Calculated properties

1. tetragonal RbEuSb in P4/nmm, #129: r2SCAN+rVV10 shifted to the HSE06 gap long-wavelength limit of the optical refractive index n∞ 2.46, electronic part of the relative permittivity (εel) 6.03, index of refraction at 589 nm 2.10, birefringence in the long-wavelength limit 0.152, birefringence at 589 nm 0.392, photon energy hν at the 1 per micron onset of direct absorption 1.62 eV